First-principles data

GGA-PBEsol run on Ga3Sc2AlP6 (P31m) finished: density ρ = 3.213 g/cm3, avg. NN distance rNN = 2.389 angstrom, unit-cell parameter a = 6.853 angstrom, c = 6.506 angstrom, average bond length from P to its 4 closest atoms = 2.430 angstrom
GGA-PBE run on Nb2Mo3W (P3m1) finished: density ρ = 11.04 g/cm3, avg. NN distance rNN = 2.767 angstrom, unit-cell parameter a = 4.525 angstrom, c = 5.577 angstrom, average bond length from Mo to its 8 closest atoms = 2.775 angstrom, average bond length from W to its 8 closest atoms = 2.776 angstrom
GGA-PBEsol run on Ta2VNb3C6 (C2/m) finished: density ρ = 9.897 g/cm3, avg. NN distance rNN = 2.173 angstrom, unit-cell parameter a = 13.58 angstrom, lattice parameter b = 3.118 angstrom, c = 6.216 angstrom, β (conventional cell) = 103.2 degrees
GGA-PBEsol run on In5GaAs2PSb3 (Pm) finished: density ρ = 5.514 g/cm3, avg. NN distance rNN = 2.620 angstrom, unit-cell parameter a = 7.618 angstrom, lattice parameter b = 4.373 angstrom, c = 10.76 angstrom, β (conventional cell) = 90.05 degrees
GGA-PBEsol run on Ba2WTeO8 (I-4) finished: density ρ = 5.973 g/cm3, avg. NN distance rNN = 1.967 angstrom, unit-cell parameter a = 5.645 angstrom, c = 12.46 angstrom, average bond length from W to its 4 closest atoms = 1.798 angstrom
GGA-PBEsol run on La3Rh3Sn2Sb (Amm2) finished: density ρ = 9.005 g/cm3, avg. NN distance rNN = 2.884 angstrom, unit-cell parameter a = 4.147 angstrom, lattice parameter b = 12.91 angstrom, c = 7.473 angstrom, average bond length from Sn to its 12 closest atoms = 3.156 angstrom
GGA-PBEsol run on ordered ZnSi0.5Ge0.5N2 (Pc) finished: density ρ = 5.532 g/cm3, avg. NN distance rNN = 1.832 angstrom, unit-cell parameter a = 5.110 angstrom, lattice parameter b = 5.342 angstrom, c = 8.121 angstrom, β (conventional cell) = 128.9 degrees
rev-vdW-DF2 run on Sn8Se5S3 (Cm) finished: density ρ = 5.673 g/cm3, avg. NN distance rNN = 2.707 angstrom, unit-cell parameter a = 8.800 angstrom, lattice parameter b = 8.281 angstrom, c = 11.57 angstrom, β (conventional cell) = 90.04 degrees
GGA-PBEsol run on L12 AlCu3 (Pm-3m) finished: density ρ = 7.519 g/cm3, avg. NN distance rNN = 2.571 angstrom, unit-cell parameter a = 3.636 angstrom, average bond length from Al to its 12 closest atoms = 2.571 angstrom, average bond length from Cu to its 12 closest atoms = 2.571 angstrom
GGA-PBE run on Ta3W2C5 (Immm) finished: density ρ = 14.78 g/cm3, avg. NN distance rNN = 2.208 angstrom, unit-cell parameter a = 3.127 angstrom, lattice parameter b = 4.434 angstrom, c = 15.73 angstrom, average bond length from W to its 6 closest atoms = 2.217 angstrom
r²SCAN run on anyuiite (AuPb2) finished: density ρ = 12.89 g/cm3, avg. NN distance rNN = 3.046 angstrom, unit-cell parameter a = 7.403 angstrom, c = 5.747 angstrom, average bond length from Au to its 10 closest atoms = 3.081 angstrom [observed: a = 7.31, c = 5.644 Å (Fe2B type)]
GGA-PBEsol run on ordered Sr0.25Ca0.75Se (Pm-3m) finished: density ρ = 4.089 g/cm3, avg. NN distance rNN = 2.984 angstrom, unit-cell parameter a = 5.969 angstrom, average bond length from Sr to its 6 closest atoms = 2.984 angstrom, average bond length from Ca to its 6 closest atoms = 2.984 angstrom
GGA-PBE run on ordered Al0.5In0.5N (Cm) finished: density ρ = 5.406 g/cm3, avg. NN distance rNN = 1.970 angstrom, unit-cell parameter a = 5.803 angstrom, lattice parameter b = 10.02 angstrom, c = 5.385 angstrom, β (conventional cell) = 90.00 degrees
GGA-PBEsol run on ZnCdSiGeO6 (R3) finished: density ρ = 6.573 g/cm3, avg. NN distance rNN = 1.877 angstrom, unit-cell parameter a = 5.061 angstrom, c = 12.80 angstrom, average bond length from Zn to its 3 closest atoms = 2.018 angstrom, average bond length from Cd to its 3 closest atoms = 2.140 angstrom
PBE+D3(BJ) run on ordered Sn0.75Ge0.25S2 (I-42m) finished: density ρ = 3.853 g/cm3, avg. NN distance rNN = 2.354 angstrom, unit-cell parameter a = 5.227 angstrom, c = 21.62 angstrom, average bond length from Ge to its 4 closest atoms = 2.258 angstrom, average bond length from Sn to its 4 closest atoms = 2.428 angstrom
GGA-PBEsol run on Mg2ZnCd3O6 (Cm) finished: density ρ = 5.452 g/cm3, avg. NN distance rNN = 2.026 angstrom, unit-cell parameter a = 5.963 angstrom, lattice parameter b = 10.31 angstrom, c = 5.422 angstrom, β (conventional cell) = 90.12 degrees